Computed values

Crystal	Space group	Method	Result
CsRbSnCl4	I4mm	r2SCAN with spin–orbit coupling	spin splitting of the valence band 0.00 meV; valence-band spin-splitting coefficient α 0.22 eV Å; CB spin splitting 18 meV; SOC-induced spin-splitting parameter α (conduction band) 0.55 eV Å
monoclinic NiB12H12	C2/c, monoclinic	r2SCAN+rVV10	average electron effective mass 6.10 mₑ
orthorhombic Al2Se3	Pnma, orthorhombic	r²SCAN	mh* (∥ c) 1.0 mₑ; hole mass along the a-axis 1.8 mₑ; mh* (∥ b) 1.9 mₑ
monoclinic Ti6CN5	C2/m, monoclinic	r²SCAN	daylight transmittance of a 10 nm film 72 %; bandwidth of hyperbolic dispersion 0.00 eV; mean imaginary dielectric constant ε₂ due to interband transitions at wavelengths of 800 to 2500 nm 30